With PBE, we obtain for NbInLu4O10 [Cc] a V/N of 15.7 Å³/atom.
With PBEsol, we obtain for Cr3ZnN [Pm-3m] a V/N of 10.7 Å³/atom.